Simulation summary

r²SCAN run on Y₂Sc₂BiP (I4mm) finished: EFG tensor eigenvalue Vzz for Sc = -2.57 ×10²¹ V/m², EFG asymmetry parameter η at the Sc site = 0.01, abs(CQ) for Sc = 13.7 MHz, frequency of the uppermost Sc NQR line = 2.93 MHz, EFG tensor eigenvalue Vzz for Bi = 11.4 ×10²¹ V/m², EFG asymmetry parameter η at the Bi site = 0.00